At the r2SCAN level, Ge on N's site in NbN in P-6m2 shows a Bader charge on Ge of -0.87 e, a local magnetic moment on Ge of 0 Bohr magnetons, a relaxation volume of 13.4 Å^3, a d_min(Ge-Nb) of 2.37 angstrom and a d_min(Ge-N) of 2.93 angstrom.

According to r2SCAN, Ge(Nb) in trigonal diniobium nitride in P-31m has a Bader charge on Ge of -0.25 e, a local magnetic moment on Ge of 0 Bohr magnetons, a relaxation volume of 0.8 Å^3, a d_min(Ge-N) of 2.21 angstrom and a d_min(Ge-Nb) of 2.82 angstrom.

At the r2SCAN level, an extra Ge atom in amorphous Ru50Zr50 (relaxed from the largest voids, mean over sites) (remark: a learned potential made the glass) shows a Bader charge of Ge at the transition state of the easiest hop of -0.97 e, a volume enclosed by the zero-flux surfaces around Ge at the lowest-barrier hop's saddle point of 20.9 Å^3, a magnetic moment on Ge at the transition state for the lowest-energy-barrier hop of 0 Bohr magnetons and a minimum Ge–neighbour separation at the saddle point of the most facile hop of 2.42 angstrom.

At the r2SCAN on r2SCAN+rVV10 geometries level, a surface Ge atom (bonded to Si and 3 Ge, and to W of the adsorbate; 1.7 Å below the adsorbate-free surface's top heavy atom) beside reacted WF6 (split into F5W (on Ge and Si) and F (on Si)) on Si0.5Ge0.5(100)-p(2×2) (clean, asymmetric-dimer model) (coverage 0.82 per nm²) (remark: one random arrangement of the alloy; other products may be lower; less sure, as electrons probably drifted into a level that the hole pulls down) shows a q_Bader(Ge) with the core hole (hole charge included) of -0.64 e.

According to r2SCAN, Ge migration by the vacancy mechanism in Ni2Al3 in P-3m1 (on Al's site, paired with a vacancy of Al) has a QTAIM charge of Ge in the ground-state configuration of -0.37 e, a magnetic moment of the germanium atom in the minimum-energy configuration of 0 Bohr magnetons, a ground-state relaxation volume of -5.7 Å^3, a shortest Ge–Ni interatomic distance in the most stable configuration of 2.40 angstrom and a shortest Ge–Al interatomic distance in the most stable configuration of 2.72 angstrom.

According to r2SCAN, Ge migration by the vacancy mechanism in RuSi in Pm-3m (on Si's site, paired with a vacancy of Si) has a Bader atomic charge of germanium in the transition-state configuration of 0.40 e, a magnetic moment of Ge at the transition state of 0 Bohr magnetons, a transition-state relaxation volume of 3.1 Å^3, a shortest Ge-Ru interatomic distance at the saddle point of 2.52 angstrom and a shortest Ge-Si interatomic distance at the saddle point of 2.91 angstrom.

According to r2SCAN on r2SCAN+rVV10 geometries, a Ge atom (in GeH3; bonded to 3 H, and to 3 Cu of the surface) of the adsorbed product of the step GeH4 → GeH3* + H* on uncovered (111) face of copper (coverage 1.14 per nm²) (remark: the product may have lower forms) has a Bader effective charge of germanium in the ground state of 0.78 e, a q_Bader(Ge) with the core hole (hole charge included) of 0.67 e and a number of electrons gained by the adsorbate on core-hole formation from Bader analysis, which overestimates the charge transfer of 0.81.

According to r2SCAN on r2SCAN+rVV10 geometries, a surface Ge atom (bonded to 3 Ge, and to W of the adsorbate; 0.5 Å below the adsorbate-free surface's top heavy atom) beside intact adsorbed WF6 on bare Ge(100), with buckled dimers (p(2×2)) (coverage 0.78 per nm²) (remark: partly dissociated, with a bond stretched by over 18%) has a Bader effective charge of germanium in the ground state of 0.03 e and a q_Bader(Ge) with the core hole (hole charge included) of -0.33 e.

According to r2SCAN, vacancy-assisted germanium migration in cubic rhodium aluminide in Pm-3m (on Al's site, paired with a vacancy of Al) has a QTAIM charge of Ge in the ground-state configuration of 0.38 e, a magnetic moment of the germanium atom in the minimum-energy configuration of 0 Bohr magnetons, a ground-state relaxation volume of -5.2 Å^3, a shortest Ge–Rh interatomic distance in the most stable configuration of 2.52 angstrom and a shortest Ge–Al interatomic distance in the most stable configuration of 3.01 angstrom.

At the r2SCAN level, a Ge(Si)-Li(i) pair in quartz (silica) in P3221 (charge -1, atom: Ge with 3 O at 1.86 to 1.94 Å, part of the defect) shows a ground-state partial charge on germanium from Bader analysis of 1.36 e.